We ran r2SCAN + T-matrix and Boltzmann transport on the point defect W_{Si} in β-silicon carbide (neutral charge state, spin moment 2 μ_B, defect density 1×10²⁰ cm⁻³) (remark: this method missed its lab check; leaves out scattering by the defect's spin or reorientation) and found that its mean phonon-defect scattering rate at 2 THz (mass perturbation only) is 3.2 ns⁻¹, its mean phonon-defect scattering rate at 3 THz (mass perturbation only) is 39 ns⁻¹, its mean phonon-defect scattering rate at 4 THz (mass perturbation only) is 620 ns⁻¹, its mean phonon-defect scattering rate at 6 THz (mass perturbation only) is 140 ns⁻¹, its mean phonon-defect scattering rate at 8 THz (mass perturbation only) is 66 ns⁻¹ and its mean phonon-defect scattering rate at 12 THz (mass perturbation only) is 62 ns⁻¹.

We ran r2SCAN + T-matrix and Boltzmann transport on the point defect Ag_{Zn} in wurtzite zinc oxide (defect charge -1, concentration 1e20 cm⁻³, carrier-phonon scattering not included) (remark: this method missed its lab check on dopants that give free carriers; the longest shear waves are probably too slow; rough, as an atom is too loosely held to be harmonic) and found that its mean phonon-defect scattering rate at 0.5 THz (mass perturbation only) is 0.0054 ns⁻¹ and its mean phonon-defect scattering rate at 1 THz (mass perturbation only) is 0.089 ns⁻¹.

We ran r2SCAN + T-matrix and Boltzmann transport on Sb on Zn's site in zinc-blende ZnSe [F-43m] (charge +1, no free-carrier scattering, 1e20 defects/cm³) (remark: this method missed its lab check on dopants that give free carriers) and found that its mean phonon-defect scattering rate at 0.5 THz (mass perturbation only) is 0.014 ns⁻¹, its mean phonon-defect scattering rate at 1 THz (mass perturbation only) is 0.42 ns⁻¹, its mean phonon-defect scattering rate at 1.5 THz (mass perturbation only) is 8.5 ns⁻¹, its mean phonon-defect scattering rate at 2 THz (mass perturbation only) is 21 ns⁻¹ and its mean phonon-defect scattering rate at 3 THz (mass perturbation only) is 12 ns⁻¹.

When C on O's site in alpha-Ga2O3 [R-3c] (charge -1, 1 unpaired electron, no free-carrier scattering, 1e20 defects/cm³) is calculated with PBEsol (partly with r2SCAN force constants) + T-matrix and Boltzmann transport (remark: the same calculation in r2SCAN missed its lab check on dopants that give free carriers; leaves out scattering by the defect's spin or reorientation; the change in the bonds probably reaches beyond the atoms calculated), the mean phonon-defect scattering rate at 1.5 THz (mass perturbation only) is 0.00078 ns⁻¹, the mean phonon-defect scattering rate at 2 THz (mass perturbation only) is 0.0023 ns⁻¹, the mean phonon-defect scattering rate at 3 THz (mass perturbation only) is 0.010 ns⁻¹, the mean phonon-defect scattering rate at 4 THz (mass perturbation only) is 0.020 ns⁻¹, the mean phonon-defect scattering rate at 6 THz (mass perturbation only) is 0.016 ns⁻¹ and the mean phonon-defect scattering rate at 8 THz (mass perturbation only) is 0.70 ns⁻¹.